Ga2Al4PNAs4 in Cm, +4.5% shear strain between [001] and [010] by DSH => calculated direct gap E_g,dir 1.138 eV
RbNaIn2Si2 in P4mm, on the lattice of KNaIn2Si2 by HSEsol => N(E) within ~0.2 eV of E_F 0.122 states/eV per atom
HfAuLi2 in F-43m by vdW-DF3-opt2 => lowest q = 0 optical phonon frequency ν_opt (minus sign if imaginary) 121.8 1/cm
zinc-blende beryllium selenide, +3% biaxial strain in the (001) plane, other dimensions held by r²SCAN => strain-induced change in total energy 16.81 meV atom⁻¹, direction-averaged in-plane stress σ_ip (positive for tension) 4.981 GPa